First-principles data

When triclinic Y4NiCr3O12 (space group P-1) is calculated with r2SCAN+U shifted to the HSE06 gap, the calculated energy difference ΔE (absorption onset minus band gap) is 0.02 eV, the direct-transition absorption onset at α = 10 × 10⁴ cm⁻¹ is 4.79 eV, the direct optical absorption coefficient α at λ = 589 nm is 3.4 per μm and the limiting efficiency of a 0.5-micrometre-thick solar cell based on the direct absorption spectrum is 29.5 %.
We ran r2SCAN shifted to the HSE06 gap on monoclinic Na2MnPuS4 (space group P2/m) and found that its calculated energy difference ΔE (absorption onset minus band gap) is 0.14 eV, its direct-transition absorption onset at α = 10 × 10⁴ cm⁻¹ is 1.54 eV, its direct optical absorption coefficient α at λ = 589 nm is 1.3 per μm and its limiting efficiency of a 0.5-micrometre-thick solar cell based on the direct absorption spectrum is 28.0 %.
We ran r2SCAN+rVV10 shifted to the HSE06 gap on tetragonal K4OIBr (space group I4mm) and found that its calculated energy difference ΔE (absorption onset minus band gap) is 0.43 eV, its direct-transition absorption onset at α = 10 × 10⁴ cm⁻¹ is 5.59 eV, its direct optical absorption coefficient α at λ = 589 nm is 0.00 per μm and its limiting efficiency of a 0.5-micrometre-thick solar cell based on the direct absorption spectrum is 9.1 %.
We ran r2SCAN+rVV10 shifted to the HSE06 gap on orthorhombic Cs2BiSb2 (space group Fmmm) and found that its calculated energy difference ΔE (absorption onset minus band gap) is 0.04 eV, its direct-transition absorption onset at α = 10 × 10⁴ cm⁻¹ is 1.05 eV, its direct optical absorption coefficient α at λ = 589 nm is 8.4 per μm and its limiting efficiency of a 0.5-micrometre-thick solar cell based on the direct absorption spectrum is 10.4 %.